First-principles data

Calculations on Cu3Sn (P63/mmc) (+2.25% shear, axes [1-100] and [11-20]) with OFR2 yield a density of states N(E) averaged over approximately E_F ± 0.2 eV of 0.284 states/eV per atom, an E(ε) − E(0) of 0.322 meV/atom and a shear stress σ_s of 0.419 GPa.
Calculations on Mg6ZnO7 (R-3m) with PBEsol yield an elastic Debye temperature θ_D of 822.2 K.
With r2SCAN+D4, we obtain for Ga2Al2PAs3 (Fmm2) (-1.5% biaxial strain in the (001) plane) an E(ε) − E(0) of 4.100 meV/atom and an average in-plane stress (tensile positive) of -2.031 GPa.
Calculations on H6Rb3Rh (Fm-3m) with r2SCAN yield a min. optical phonon freq. at Γ (imag. as negative) of 78.13 1/cm, a relative permittivity ε_r (electronic contribution, averaged over directions) of 3.214, a n_∞ (orientational average) of 1.793 and an optical anisotropy Δn (n_e − n_o) of 0.000.
Calculations on C6GeSi5 (P31m) with r2SCAN (remark: without LO-TO splitting) yield a highest-frequency Γ mode without LO–TO splitting of 853 1/cm.
Calculations on Ge2SSe3 (Cm) with rVV10 (remark: without LO-TO splitting) yield a highest-frequency Γ mode without LO–TO splitting of 374 1/cm.
With M06, we obtain for ordered NaMgP0.5Sb0.5 (P4mm) a calculated minimum vertical band gap of 2.529 eV.
Calculations on Ga2NP (R3m) (uniaxially strained by +1% along [1-100]) with PET-MAD-S 1.6 (machine-learned potential) yield an average volume per atom of 15.7 A^3/atom.